{"compound": "As2 Se1 Sn2", "space_group": "No. 166", "method": "rev-vdW-DF2", "density of states N(E) averaged over approximately EF ± 0.2 eV [states/eV per atom]": 0.525}
{"compound": "Ru4IrCoSi2", "space_group": "P-4m2", "method": "SevenNet-l3i5 (machine-learned potential)", "remark": "doubtful: it relaxed to a cell whose proportions differ from the given one's by over 8%", "formation energy per atom [eV per atom]": -0.1}
{"compound": "Mo6 Ta2 W1", "space_group": "No. 12", "system": "+2% uniaxial deformation along [001]", "method": "GGA-PBEsol", "average volume per atom [A^3/atom]": 16}
{"compound": "As1 La2 Te1", "space_group": "No. 194", "method": "MS0", "average volume per atom [A^3/atom]": 32}
{"compound": "K1 Lu1 O2", "space_group": "No. 166", "method": "HSE", "computed minimum direct band gap [eV]": 2.290}
{"compound": "Br2 Cl4 S1 Tl2", "space_group": "No. 139", "method": "GLLB-SC", "harmonic average of the effective mass of holes over crystal directions [m0]": 2.299}
{"compound": "Au4 Li1 Sn1", "space_group": "No. 216", "method": "PET-OMat-S (machine-learned potential)", "remark": "without LO-TO splitting", "highest optical phonon frequency at Γ [1/cm]": 206}
{"compound": "Bi1 C2 Y2", "space_group": "No. 139", "method": "MACE-MPA-0 (machine-learned potential)", "average volume per atom [A^3/atom]": 21}